a-Al$_{2}$O$_{3}$ on a-InGaZn$_{4}$O$_{7}$, O atom (bonded to 1 H at 0.99 Å and 2 Al at 1.78 to 1.85 Å; bonded to the added H; 2.4 Å into the amorphous Al2O3 from the interface) at an O vacancy with added H (charge +3; 2.6 Å into the amorphous Al2O3 from the interface) in a stack
functional: r2SCAN ΔSCF on HSE06 geometries
remark: atoms' shifts narrowly missed their lab check; one small model of the interface; includes a wider rearrangement of the stack; atoms move off their sites; the passivant doesn't stay bonded at the defect
XPS binding-energy shift of O 1s from the same atom's defect-free value: 2.46 eV

metal-insulator-metal stack (amorphous Al$_{2}$O$_{3}$, TaN(001) electrodes), O atom (bonded to 3 Al at 1.81 to 1.99 Å and 1 Ta at 2.19 Å; 2.0 Å into the amorphous Al2O3 from the electrode's outer plane) in a stack
functional: PBEsol ΔSCF on r2SCAN geometries
remark: atoms' shifts narrowly missed their lab check; one small model of the interface; the stack has a lower, rebuilt form; the shift's zero is unsure by a few tenths of an eV
E$_{B}$ − ⟨E$_{B}$⟩ for O 1s (average taken in amorphous Al$_{2}$O$_{3}$, 3–5.5 Å from the metal): -0.29 eV
O 1s BE shift excluding final-state screening, referenced to the mean line of the amorphous Al$_{2}$O$_{3}$ region 3 to 5.5 Å from the metal: 0.12 eV
final-state contribution to the O 1s core-level shift relative to the mean line in amorphous Al$_{2}$O$_{3}$ 3 to 5.5 Å from the metal: -0.41 eV